First-principles data

crystal & symmetry & case & observed & functional & remark & result \\
\hline
MgBeGe2P4 & I-4 & - & - & SCAN0 & - & calculated E_g (direct) 2.810 eV \\
Y2Co2Cu & #71 & - & - & HSEsol & doubtful; without LO-TO splitting & ω_max(Γ) 228 cm^-1 \\
Ta3Mo5 & #38 & - & - & DFT (PBEsol) & - & elastic-constant Debye temperature T_D 369.9 K \\
TiW2O8 & #164 & - & - & rVV10 & - & m_e* 0.90 m0 \\
α-MgH2 & #136 & at 1.5 GPa & MgH2 (TiO2 type, P42/mnm) at ambient pressure: bulk modulus = 45 GPa & DFT (PBEsol) & - & bulk modulus B_0 57 GPa \\
AsPO2F6 & #2 & - & - & r2SCAN+rVV10 & - & atomic volume 12 Å^3/atom \\
CoPtSi4 & P4/mmm & - & - & AM05 & - & atomic volume 14 Å^3/atom \\
WAs2 & C2/m & +0.5% biaxial strain in the (001) plane & - & DFT (PBEsol) & without LO-TO splitting & ω_max(Γ) 290 cm^-1 \\
CuMn2InS4 & #121 & on the lattice of CuMn2InSe4 & - & DFT (PBEsol) & - & maximum atom-resolved spin moment 4.182 Bohr magnetons \\
1T-TiTe2 & - & +1.5% shear strain between [1-100] and [11-20] & - & HSE06+D3(BJ) & without LO-TO splitting & ω_max(Γ) 314 cm^-1 \\
LaAu2GeSi & #107 & - & - & SevenNet-l3i5 (machine-learned potential) & - & C44 26.87 GPa; VRH Poisson's ratio 0.389; longitudinal sound velocity v_l (polycrystalline) 3.494 km/s; isotropic aggregate V_S 1.492 km/s; elastic-constant Debye temperature T_D 182.7 K \\
Pd4CuGaP & #123 & - & - & HSE06 hybrid DFT & without LO-TO splitting & ω_max(Γ) 314 cm^-1 \\